DFT results

1. Zr₃Te₂ in I4/mmm, #139, neutral tellurium vacancy, 25-atom cell: HSE06+D3(BJ) mean density of states in a window of roughly ±0.4 eV centred on EF 0.461 states/eV per atom
2. Zr3Pt5 in P4/mmm, Na substituting for Zr (14-fold site), 1 in 12: DFT-HSE06 mean density of states in a window of roughly ±0.4 eV centred on EF 0.400 states/eV per atom
3. BiAu₃Sr₄ in I4/mmm, #139, palladium at the gold position (site 1 of 2), 1 in 15: DFT-r2SCAN mean density of states in a window of roughly ±0.4 eV centred on EF 0.452 states/eV per atom
4. ordered Zr₀.₅Ti₁.₅CSe in P3m1, #156, neutral native selenium interstitial, 32-atom cell: DFT-r2SCAN maximum host-atom displacement Δr_max 1.279 Å
5. alpha-RuP4 in P21/c, (010) surface, 9.3 Å film: HSEsol ionization energy 5.65 eV
6. AcNa₂SbTe₄ in P2/m, #10, phosphorus at the tellurium position (next to 2 Ac, 3 Na and 1 Sb), 1 in 16: DFT-HSE06 calculated highest occupied to lowest unoccupied eigenvalue gap 0.000 eV
7. trirutile VTa₂O₆: DFT-r2SCAN (remark: not the ground state) highest spin moment of any atom 2.215 μB
8. Li2Ba2ZrS5 in C2/m, (010) surface, 6.0 Å film: optB88-vdW ionization energy 4.66 eV
9. Ca8Sb5Te in I-4: DFT-r2SCAN cell parameter a 9.471 Å, c-axis length 9.488 Å
10. stannite Cu2CdSnSe4 in I-42m, Sc substituting for Cu, 1 in 10: DFT-HSE06 (remark: doubtful) calculated maximum bandgap in the neighbourhood of the Fermi energy 0.539 eV [experiment: undoped Cu2CdSnSe4 (tetragonal, I-42m): band gap 0.96 eV]
11. MgZrPtPd in F-43m, neutral Pd-on-Zr antisite, 32-atom cell: OFR2 mean density of states in a window of roughly ±0.4 eV centred on EF 0.566 states/eV per atom
12. W₃TaS₂Se₆ in P3m1, #156, nitrogen at the sulfur position (site 2 of 2), 1 in 6: rev-vdW-DF2 mean density of states in a window of roughly ±0.4 eV centred on EF 0.277 states/eV per atom